Computed values

Formula & Space group & System & Functional & Remark & Result \\
\hline
ZnCuHf & P-62m, #189 & (10-10)-oriented surface, 17.5 Å thin film & DFT-HSE06 & - & electron work function 3.90 eV \\
LaPd7As2 & I4/mmm & - & DFT-r2SCAN & - & unit-cell edge length a 4.170 Å; cell length c 20.23 Å; density 9.755 g/cm³; average distance from each atom to its closest neighbor 2.610 Å; closest atom–atom distance 2.514 Å \\
AlNaH4 & I41/a, #88 & (101)-oriented surface, 9.0 Å thin film & DFT-r2SCAN & - & electron affinity χ 0.74 eV \\
AuTi & P4/mmm, #123 & - & DFT-PBEsol & - & near-Fermi-level density of states (DOS, window half-width ≈ 0.4 eV) 1.200 states/eV per atom \\
ThCr2Si2-type Ru2BaAs2 & I4/mmm, #139 & (101)-oriented surface, 11.8 Å thin film & DFT-r2SCAN & - & electron work function 4.19 eV \\
PdCuAsO & P4/nmm & - & revTPSS & - & near-Fermi-level density of states (DOS, window half-width ≈ 0.4 eV) 0.549 states/eV per atom \\
Al2GaAs2Sb & Imm2, #44 & (010)-oriented surface, 18.5 Å thin film & EV93 & - & ionisation energy 4.47 eV \\
VTa2C2 & R-3m, #166 & (11-20)-oriented surface, 6.1 Å thin film & DFT-HSE06 & doubtful: it includes the strain energy of another functional's geometry & E_surf 3.68 J m-2 \\
Au4Ti & C2/m, #12 & Li-on-Ti substitution, 1/6 substitution & MACE-MPA-0 (machine-learned potential) & - & substitutional energy -0.05 eV \\
KBS2 & R-3c, #167 & (10-11)-oriented surface, 10.7 Å thin film & DFT-HSE06 & - & calculated lowest direct bandgap 3.527 eV \\
In2Au3Pd4 & C2/m, #12 & neutral vacancy on the Au sublattice (next to 3 Au, 3 In and 6 Pd), 36-atom supercell & DFT-HSE06 & - & near-Fermi-level density of states (DOS, window half-width ≈ 0.4 eV) 0.287 states/eV per atom \\
Heusler GaCo2Nb & - & (110)-oriented surface, 4.2 Å thin film & DFT-HSE06 & - & near-Fermi-level density of states (DOS, window half-width ≈ 0.2 eV) 0.149 states/eV per atom; spin polarization near the Fermi level -0.30 %; maximum atom-resolved spin moment 1.575 μB \\
In2Cu2Sb & C2/m, #12 & - & DFT (LDA) & doubtful: it includes the strain energy of another functional's geometry & E_f 0.10 eV/atom \\
SiGe & Cm, #8 & (010)-oriented surface, 5.9-Å-thick slab passivated with hydrogen & DFT-PBEsol & - & calculated lowest direct bandgap 1.331 eV \\
Zn2AgSc & Fm-3m, #225 & (110)-oriented surface, 9.0 Å thin film & DFT-PBEsol & - & near-Fermi-level density of states (DOS, window half-width ≈ 0.2 eV) 0.424 states/eV per atom \\
SnAu2U & R-3m, #166 & Bi-on-Sn substitution, 1/8 substitution & DFT (LDA) & - & near-Fermi-level density of states (DOS, window half-width ≈ 0.4 eV) 1.906 states/eV per atom; total spin moment ms of the cell 0.000 μB; maximum atom-resolved spin moment 1.980 μB \\